Computed values

Calculations on MoCl5 adsorbed on a full inhibitor layer of 1,2,4-triazole (bound by triazole + OH* → C2H2N3* + H2O; 3.4 per nm²) on OH-terminated amorphous SiO2 (4.1 OH nm⁻²) (surface cell area 1.45 nm²) with r2SCAN+rVV10 (remark: one patch of a glass that a learned potential made; the slab has a lower form) yield a closest approach of the molecule's Mo to any inhibitor N atom of 2.27 angstrom, a precursor Mo height relative to the top of the undisturbed layer (highest heavy atom) of 0.7 angstrom and a total Bader charge of the adsorbed molecule of -0.13 e.
With r2SCAN, we obtain for an O atom (bonded to 3 In; 3.09 Å from the defect) at interstitial H (charge +1; as a hydroxyl; nearest metals Ga at 2.5 Å, Zn at 2.6 Å, Zn at 2.7 Å, In at 2.7 Å and Zn at 3.1 Å) in a-InGaZnO4 (remark: such values missed their lab check; a learned potential made the glass) a NQCC C_Q for ¹⁷O of 4.44 MHz and a η (EFG) of 0.37.
With rev-vdW-DF2, we obtain for the reaction Mo((CH3)3CN)2Cl2* + Si* → Mo((CH3)3CN)2Cl* + SiCl* on Mo(110) a Mo-Cl separation at the saddle point for the dissociating bond of 5.08 angstrom, a chlorine-silicon distance in the activated complex (bond being formed) of 2.25 angstrom, a transition-state imaginary-mode wavenumber with immobile slab atoms, sign dropped of 68 cm⁻¹, a q_ads(TS), net Bader charge of -2.27 e and a zero-point energy correction to the forward activation energy of -0.06 eV.
With DD-RSH-CAM, we obtain for lead on the magnesium site in rock-salt magnesium oxide (remark: spin-orbit coupling matters here, and is left out; a charge may not be stable; the host's gap may be too wide) a (2+/1+) double donor level above the valence band of 4.45 eV, a (2+/1+) double donor level below the conduction band of 4.07 eV, a (1+/0) donor level above the valence band of 4.53 eV and a (1+/0) donor level below the conduction band of 3.99 eV.
With r2SCAN on r2SCAN+rVV10 geometries, we obtain for a surface Ru atom (bonded to 9 Ru, and to C of the adsorbate; 0.1 Å above the adsorbate-free surface's top heavy atom; one of 2 alike) beside the adsorbed product of the step Co(C5H5)(CO)* → Co(C5H5)* + CO* (earlier: CoCp(CO)2 dissociates at its bond to CO) on Ru(0001) (clean surface) (areal coverage of 0.99 per square nanometer) (remark: not fully relaxed in its magnetic state; may be in another magnetic state; the product may have lower forms) a ground-state QTAIM charge of Ru of 0.07 e and an atoms-in-molecules (AIM) charge on Ru with the core vacancy present and its charge counted of -0.23 e.
With r2SCAN+rVV10, we obtain for a surface O atom (bonded to 2 Hf, and to Hf of the adsorbate; 0.6 Å below the adsorbate-free surface's top heavy atom) beside the adsorbed product of the step O-H* + (O)2Hf(NMe2)2* → (O)3Hf(NMe2)* + HNMe2 (earlier: Hf(NMe2)4 binds at O-H and loses NMe2 as HNMe2, then the grafted group loses NMe2 as HNMe2 to another O-H) on hydroxylated m-HfO2(-111) slab with 2.3 singly coordinated and 2.3 bridge-bonded OH groups per nm² of surface (areal coverage of 0.76 per square nanometer) (remark: the product may have lower forms) a min. O-Hf bond distance of 2.13 angstrom, a length of the longest oxygen–hafnium bond of 2.15 angstrom and an O–Hf bond length to the adsorbate of 2.07 angstrom.
Calculations on iron at an interstitial site next to substitutional aluminum in diamond cubic silicon (Fd-3m, cubic) (charge 0, spin 3/2, about Cs symmetry, nucleus: Fe with 9 Si at 2.45 to 2.80 Å and 1 Al at 2.46 Å, part of the defect and with the most spin) with DD-PBE0 on HSE06 geometries (remark: transition-metal guests' couplings missed their lab check; the orbital term is left out, and may be large) yield an isotropic hyperfine constant a of iron-57 of -13.0 MHz and an iron-57 axial hyperfine constant (A∥ − A_iso)/2 of 2.24 MHz.
Calculations on the reaction N-AlMeCl* + NH3 → N-AlCl(NH2)* + CH4 (co-reactant's ligand exchange; following N-H* + AlMe2Cl → N-AlMeCl* + CH4; the grafted Al is bonded to one N and two NH2 of the surface) on β-Si3N4(0001) surface with 6.0 NH2/nm² and 6.0 NH/nm² (1.50 nm² supercell) with transition-state theory on HSE06-D3(BJ)//r2SCAN+rVV10 (remark: r2SCAN+rVV10 missed its lab check on barriers) yield a log10 of the reaction rate per free site in s⁻¹ from the gas at 1 Torr and 100 °C of -10.9, a log10 of the reaction rate per free site in s⁻¹ from the gas at 1 Torr and 200 °C of -7.8, a log10 of the reaction rate per free site in s⁻¹ from the gas at 1 Torr and 300 °C of -5.8, a log10 of the reaction rate per free site in s⁻¹ from the gas at 1 Torr and 400 °C of -4.4, a log10 of the surface reaction rate constant in s⁻¹, starting from the adsorbed state, at 100 °C of -6.0 and a log10 of the surface reaction rate constant in s⁻¹, starting from the adsorbed state, at 200 °C of -2.0.